[rVV10] Ag3InGa2S6 (C2/m) (remark: doubtful: it includes the strain energy of another functional's geometry): mixing energy relative to AgGaS2 and AgInS2 in the R-3m structure = 6.328 meV/atom